Computed values

| Formula | Space group | Functional | Bandwidth of hyperbolic dispersion [eV] | Average interband ε₂ between 800 and 2500 nm |
|---|---|---|---|---|
| HfZr$_2$NbN | P4/mmm | DFT (r2SCAN) | 0.00 | 36 |
| CaRhAl | Pnma | DFT (r2SCAN) | 0.00 | 36 |
| La$_2$Rh$_3$Sn | R-3m | DFT (r2SCAN) | 0.00 | 35 |
| Ni$_4$GeSi | Pnma | DFT (r2SCAN) | 0.00 | 34 |